{"compound": "Ga2O3 in the amorphous state", "system": "O atom (bonded to 3 Ga at 1.91 to 2.04 Å), pristine, quenched model 4", "method": "r2SCAN with semicore states", "remark": "such values missed their lab check; a learned potential made the glass", "quadrupole coupling C_Q of ¹⁷O [MHz]": 4.40}
{"compound": "Si dangling bond (backed by three O) with added H near the interface of SiO2 on Si(001) (model 4)", "system": "3.8 Å into the a-SiO2 from interface 1", "method": "HSE06", "remark": "one site in one model; a lower structure may be missing; this method missed its lab check", "passivation reaction energy (negative if exothermic) exchanging atoms with H2 molecules (Fermi level at mid-gap of Si) [eV]": -1.31}
{"compound": "H-covered Si(001)-2×1", "system": "reaction Si2H6(g) + H* → SiH3* + SiH4(g) (exchange with a surface group; the molecule's Si atom gives one of its own H atoms to the leaving group, and takes the surface's) at a surface Ge atom next to Si, 2.36 nm² cell", "method": "r2SCAN+rVV10", "remark": "not checked against measurements", "adsorption energy before reaction (negative if bound) [eV]": -0.34, "reaction energy (from the separated reactants to the separated products) [eV]": -0.41, "reaction energy (from the separated reactants to the adsorbed products, before desorption) [eV]": -0.58, "desorption energy of the gaseous product [eV]": 0.16}
{"compound": "gas-phase ion-pair formation e⁻ + GaMe(nPr) → Ga(nPr)⁺ + CH3⁻ + e⁻", "method": "CCSD(T)//ωB97X-D3(BJ)", "remark": "not checked against measurements", "thermochemical threshold energy at 0 K [eV]": 8.76}
{"compound": "InGaZnO4 in the amorphous state", "system": "O atom (bonded to 1 Ga and 3 Zn; 2.62 Å from the defect) at interstitial H (charge +1; as a hydroxyl; nearest metals Ga at 2.3 Å, Ga at 2.4 Å, Zn at 2.6 Å, Zn at 2.6 Å and Ga at 2.9 Å)", "method": "r2SCAN", "remark": "not checked against measurements; a learned potential made the glass; without the cell's charged background, about 0.2 eV higher per unit of positive charge; with the core hole its sign may differ", "initial-state O 1s binding-energy shift (relative to its element's mean in the defect-free film) [eV]": -0.02, "initial-state O 1s binding-energy shift (relative to the same atom without the defect) [eV]": 0.03}
{"compound": "the reaction cyclo[CH(SiI3)CHCHCHCH]* → (Cp)* + SiI3* on Si-terminated MnP-type RhSi(011) (axes b < a < c)", "method": "rev-vdW-DF2", "remark": "this method missed its lab check; a reactant or product has no intact minimum", "activation barrier from the adsorbed reactant [eV]": 1.03, "energy of the transition state relative to the gas-phase reactant [eV]": -0.87}
{"compound": "low-cristobalite SiO2(101) carrying 4.9 single (Q³) SiOH groups per 100 Å²", "system": "reaction O-H* + SiHCl3 → O-SiCl3* + H2 (first ligand exchange), 1.63 nm² supercell", "method": "transition-state theory on r2SCAN+rVV10", "remark": "this method missed its lab check on barriers", "log10 of the rate constant of crossing the barrier in s⁻¹ (from the adsorbed state, 300 °C)": -0.2, "log10 of the rate constant of crossing the barrier in s⁻¹ (from the adsorbed state, 400 °C)": 1.6}
{"compound": "isolated magnesium atom on a free-standing hexagonal BN monolayer with a single nitrogen vacancy", "method": "rev-vdW-DF2 on r2SCAN+rVV10 geometries", "remark": "not checked against measurements", "barrier to pass through the sheet from where it lands (from above) [eV]": 3.40, "barrier to pass through the sheet from where it lands (from below) [eV]": 3.40}